- C10H6Br2Cl4CuN2 in C2/c: r2SCAN+rVV10 shifted to the HSE06 gap 589 nm refractive index along an indicatrix axis inclined at 14° to a 1.74, nb(589 nm) 1.89, n(589 nm) at 16° from c 1.93
- PuLi8O6 in R-3, no. 148: r2SCAN shifted to the HSE06 gap ordinary refractive index at 589 nm 1.74, refractive index nc at 589 nm 1.81
- PuNiCl6 in C2/m, no. 12: r2SCAN+U+rVV10 shifted to the HSE06 gap nb(589 nm) 1.93, n(589 nm) at 39° from c 2.07, 589 nm refractive index along an indicatrix axis inclined at 22° to a 2.15
- Li3Ce2YSe6 in C2/m: r2SCAN shifted to the HSE06 gap refractive index at 589 nm normal to the ab plane 2.26, refractive index na at 589 nm 2.35, nb(589 nm) 2.35
- RuKRb2O4 in C2, no. 5: r2SCAN shifted to the HSE06 gap nb(589 nm) 1.86, 589 nm refractive index along an indicatrix axis inclined at 7° to a 1.99, n (λ = 589 nm, E nearly ⊥ ab) 2.03
- CdBaPoO in P63mc, no. 186: r2SCAN shifted to the HSE06 gap with spin–orbit coupling ordinary refractive index at 589 nm 2.74, refractive index nc at 589 nm 2.59
- ordered Cs0.5K2.5OI in Cmmm, no. 65: r2SCAN+rVV10 shifted to the HSE06 gap refractive index na at 589 nm 1.81, nb(589 nm) 1.89, refractive index nc at 589 nm 1.81
- Cu2SrCs2Cl6 in C2/m, no. 12: r2SCAN+rVV10 shifted to the HSE06 gap refractive index nc at 589 nm 1.71, nb(589 nm) 1.73, n(589 nm) for E ⊥ bc 1.74
- PbAgNaBr4 in Imma, no. 74: r2SCAN+rVV10 shifted to the HSE06 gap refractive index na at 589 nm 2.07, nb(589 nm) 2.10, refractive index nc at 589 nm 2.09
- Cs2GeO2S in C2/m: r2SCAN+rVV10 shifted to the HSE06 gap nb(589 nm) 1.75, n (λ = 589 nm, E nearly ⊥ ab) 1.80, 589 nm refractive index along an indicatrix axis inclined at 8° to a 1.90
- Al2NiLi3O6 in P-1, no. 2: r2SCAN+U shifted to the HSE06 gap n (λ = 589 nm, E at 45° to b) 1.83, n (λ = 589 nm, E along another direction 45° from b) 2.02, n(589 nm) at 29° from c 2.15
- VTiCaO5 in C2/c, no. 15: r2SCAN+U shifted to the HSE06 gap n(589 nm) for E ⊥ bc 2.22, nb(589 nm) 2.34, refractive index nc at 589 nm 2.37